Computed values

Within PBE, the neutral O interstitial in NbW (No. 65) (32-atom cell, W-rich) is found to have a formation energy of -1.44 eV.